Computed values

compound	space group	system	functional	calculated VBM–CBM gap [eV]	observed
Sc2NiAl4Ge2	I4/mmm	-	HSE06 hybrid DFT	0.0	-
Cs2KIrH6	Fm-3m	-	DFT-LDA	2.4	-
Ba2AgSi	R3m	(11-20) surface, 6.8 Å slab	HSE06 hybrid DFT	0.0	-
Sr2Pd2In3	C2/m	(001) surface, 13.9 Å slab	r2SCAN meta-GGA	0.0	-
CaLa2P	R-3m	(11-20) surface, 6.0 Å film	HISS+SOC	0.0	-
ordered MoS0.5Te1.5	C2/m	two-dimensional crystal, number of layers: 4	HSE06 hybrid DFT	1.0	-
Cs2Ba2AsSb	P4mm	-	HSE06 hybrid DFT	1.4	-
NiRu2Cu2Al5	Cm	-	DFT (PBEsol)	0.0	-
CsInF3	R-3	-	HSE06 hybrid DFT	4.3	-
Mg8Ag6AlGa	I4/mmm	-	DFT-LDA	0.0	-
NaAg2TlSe2	P-3m1	(11-20) surface, 11.1 Å slab	HSE06 hybrid DFT	1.2	-
RbKCd2P2	P-3m1	-	CAM-B3LYP	3.4	-
Pd2Ag7	P-31m	(0001) surface, 20.8 Å slab	HSE06 hybrid DFT	0.0	-
CdTe	Pnma	(010) surface, 9.5 Å slab	sX-LDA	1.9	bulk CdTe (F-43m): band gap = 1.45 eV (298 K)
InAl2P2As	I-4m2	-	r2SCAN meta-GGA	1.8	-
HfPtNiZn	I-4m2	(100) surface, 4.0 Å film	HSE06 hybrid DFT	0.0	-